DFT results

Crystal	Space group	Case	Functional	Remark	Result	lab value
Co2PdPt4	I4mm, #107	-	GGA-PBEsol	-	magnetization M 0.7 μ_B/atom	-
In2Al5P3As4	R3m, #160	P = 4 GPa	EV93	-	average electron effective mass 0.37 m_0	-
Mn3MoO6	R-3, #148	-	GGA-PBEsol	doubtful: two programs disagree under PBEsol	power reflection coefficient at 589 nm 29.79 %; refractive index at 589 nm 2.029; extinction coefficient at 589 nm 1.544; extinction coefficient at 193 nm 1.119	-
ScAlCl6	-	two-dimensional crystal, under an in-plane biaxial strain of +0.75%	SCAN	-	average electron effective mass 2.09 m_0	-
Cr8Al	I4/mmm, #139	-1% uniaxial deformation along [001]	MS2	-	DOS within ~0.2 eV of EF 0.657 states/eV per atom	-
Pt10PbSi	Pmmm, #47	-	GGA-PBEsol	-	wavenumber of the lowest-lying optical phonon at the Brillouin zone centre (negative if imaginary) 38.86 1/cm	-
Mg3Y3RhCuZn	P-62m	-	GAM	doubtful: it includes the strain energy of another functional's geometry	energy relative to the P-6 ordering 2.034 meV atom⁻¹	-
ScPd5Al4	P4/mmm, #123	-	HSE	-	theoretical energy gap 0.0 eV	-
Hf2Nb3WN6	Amm2, #38	-	MS-B86bl	doubtful: it includes the strain energy of another functional's geometry	ΔHf -1.0 eV/atom	-
In2GaAlSb4	R3m	-	PET-OMAD-S+D3(BJ) (machine-learned potential)	-	ΔHf 0.0 eV/atom	-
AlAsO4	C2221, #20	(001) plane strained biaxially by -3%	HSE	-	lattice parameter a 7.088 Å; b-axis length 7.095 Å; c 7.273 Å; ρ_calc 3.013 g/cm³; mean nearest-neighbour distance 1.687 Å; distance from oxygen to the closest atom in its first coordination shell 1.675 Å	unstrained AlAsO4 (P3121): density = 3.25 g/cm³
Hf3Cr2C2N3	I4mm	-	LDA	doubtful: it includes the strain energy of another functional's geometry	ΔHf -1.2 eV/atom	-